DFT results

Within GGA-PBEsol, Ba2(BF4)F3 (I-4m2) is found to have a theoretical band gap Eg of 6.36 eV.